DFT results

1. reconstructed, initially bare β-Ga$_2$O$_3$(010) surface with 5.1 HBr/nm² adsorbed, removal of one surface atom as GaBr3(g), in-plane supercell area: 1.37 nm2: r²SCAN+rVV10 (remark: not checked against measurements; a rebuilt layer, which a real surface needn't reach; an upper bound) minimum removal energy over the sites sampled, any ligands coming from the surface 4.34 eV
2. Ru replacing Al at an asymmetric grain boundary of CsCl-type RuAl (Σ = 75, boundary planes (3 $\bar{4}$ 0) and (2 $\bar{1}$1 10), misorientation angle 52.2°), lowest-energy of the configurations sampled, 3.0 antisite atoms nm⁻²: r²SCAN + Landauer transport (remark: this method missed its lab check on pure metals' clean boundaries; without spin, though a magnetic state lies lower) resistance–area product (RA) 1.58 fΩ m², ⟨R⟩ for electrons impinging from the (3 $\bar{4}$ 0) grain 68.2 %, ⟨R⟩ for electrons impinging from the (2 $\bar{1}$1 10) grain 68.3 %, Landauer conductance divided by cross-sectional area 0.4313 ×10¹⁵ S/m²
3. cubic magnesium oxide (MgO) [Fm$\bar{3}$m], knocked-on oxygen atom, PKA coordinated by 6 Mg, 184-atom supercell, 0 K, recoil direction [-0.38 0.53 1], 33° from the direction to a bonded neighbor, impact parameter 1.1 Å with the Mg atom 1.8 Å ahead, single trajectory, PKA energy 35.7 eV: DFT (r2SCAN) (remark: not checked against measurements) stored defect energy after relaxation 10.05 eV
4. single Mo atom adsorbed on Si(111) with a monolayer of F (one atop each top-layer Si atom): DFT (PBEsol) (remark: the same calculation in r2SCAN+rVV10 missed its lab check on barriers; the adatom is metastable, as it's lower once it enters or rearranges the surface; it may sink or react before it hops; assumes that the spin changes freely along the path; functionals disagree on its spin; an idealized termination) lowest-barrier direction's hop activation energy 1.709 eV
5. surface reaction HCOO_ads → HCO_ads + O_ads on single-crystal Co(0001): optB88-vdW//rev-vdW-DF2 (remark: not checked against measurements) reaction energy with each species adsorbed separately 0.22 eV
6. amorphous In-Ga-Zn-O (In:Ga:Zn = 4:1:1), O atom (bonded to 1 In, 1 Ga and 1 Zn at 1.83 to 2.12 Å), quenched, defect-free, sample ID 1: DFT (r2SCAN) (remark: such values missed their lab check; a learned potential made the glass) nuclear quadrupole coupling constant C_Q of ¹⁷O 4.61 MHz, quadrupolar asymmetry parameter η$_Q$ 0.47
7. gas-phase reaction [Ga(NHMe)3]2 → 2 Ga(NHMe)3: ωB97M-V//PBE0-D3(BJ) (remark: not checked against measurements) ΔH$_{diss}$ at 298 K 165.8 kJ/mol, reaction Gibbs energy, Δ$_r$G, at T = 298 K and p = 1 bar 99 kJ/mol, reaction Gibbs energy, Δ$_r$G, at T = 500 K and p = 1 bar 55 kJ/mol, reaction Gibbs energy, Δ$_r$G, at T = 700 K and p = 1 bar 13 kJ/mol
8. aqueous oxidation of the Si-H bond of Si(SiH3)(NH2)(OH)-H (a cluster model of silicon with nitrogen) by peracetic acid, 3 additional explicit water molecules, 1 M etchant, stepwise oxidation: ωB97M-V/SMD//B3LYP-D4 (remark: this method missed its lab check; probably overstates the barrier, as another protonated group would leave first) gas-phase electronic energy component of the Gibbs free energy of activation at 25 °C 92.8 kJ/mol, implicit-solvent correction to the activation free energy at 25 °C -31.9 kJ/mol, zero-point correction to the Gibbs free energy barrier at 25 °C -5.4 kJ/mol, thermal contribution to the activation enthalpy (excluding zero-point energy) at 25 °C -1.7 kJ/mol, entropy term (-TΔS) of the free energy barrier at 25 °C 2.5 kJ/mol
9. one cadmium atom on free-standing monolayer 1H-WS$_2$ with one tungsten vacancy: r²SCAN+rVV10 (remark: this method missed its lab check) adsorption energy at the most stable site, relative to the isolated atom (positive = bound) 2.49 eV, relative energy of the deepest site (zero: Cd atom in its bulk) -1.16 eV, energy change from an adatom on the pristine sheet to the most stable site -2.27 eV
10. alpha-quartz SiO2 [P3221], Mg on Si's site, charge -2: DFT (r2SCAN) (remark: such values missed their lab check; the frozen core may make Si's shifts 10 to 20% too large) initial-state Si 2p core-level shift (CLS) in binding energy vs. pristine bulk, mean over 4 atoms 3.1 Å from the defect centre -2.59 eV
11. polar o-ZrO$_2$ with 6.25% of the cations replaced by Zn and 3.12% of the O sites left vacant as compensation, zero stress, one Zr$_{30}$Zn$_2$O$_{62}$ SQS supercell, coherent switching, oxygen moving across the cation planes, Pbcm pathway: r²SCAN+rVV10 (remark: this method missed its lab check; includes an atom's hop to another site; real films switch at far lower fields) ideal coercive field from the steepest point of the switching energy profile, forward 19.5 MV/cm, intrinsic coercive field for backward switching, from the steepest slope of the energy path 10.8 MV/cm
12. monoclinic HfO$_2$($\bar{1}$11) chlorinated to 2.3 terminal and 6.9 bridging Cl per square nanometre, etch step *HfCl2 + *O + HF(g) + HF(g) → *HfCl2-F + *O-H + HF(g) (HF splitting its H-F bond over HfCl2 and O, with a second HF as the proton's relay), at a site where one Hf atom starts bonded to O at 1.98, O at 2.03, O at 2.06, O at 2.17, O at 2.31, Cl at 2.42, Cl at 2.73 Å, 1.31 nm² cell: transition-state theory on r²SCAN+rVV10 (remark: not checked against measurements; a higher saddle may lie on the way; includes the strain of a crowded layer) common logarithm of the elementary-step rate constant in s⁻¹ at 25 °C, referenced to the adsorbed state -8.9, common logarithm of the elementary-step rate constant in s⁻¹ at 250 °C, referenced to the adsorbed state -0.7, common logarithm of the elementary-step rate constant in s⁻¹ at 600 °C, referenced to the adsorbed state 3.6